Simulation summary

With vdW-DF2, we obtain for monoclinic Cr₂TaHfC₄ (P2/m, #10) (remark: not the ground state; doubtful: it includes the strain energy of another functional's geometry) an E_f of -0.27 eV atom⁻¹.

With PET-MAD-S 1.6 (machine-learned potential), we obtain for Cs2NaBi (P63/mmc) a Hill shear modulus of 8.98 GPa, a Hill Young's modulus EH of 20.86 GPa, an elastic tensor component C11 of 26.55 GPa, an elastic tensor component C12 of 4.22 GPa, an elastic tensor component C13 of 4.55 GPa and an elastic tensor component C33 of 15.32 GPa.

With HSE06+D3, we obtain for monoclinic C₆H₁₈BGaO (P2₁/c, #14) (at 1 GPa) a longest center-to-vertex distance in the O coordination polyhedron of 1.451 angstrom and a (V − V0)/V0 of -7.804 %.

With DFT (r2SCAN), we obtain for orthorhombic PbSr₂RhO₅ (Immm, #71) a volume per atom of 14.7 Å³/atom.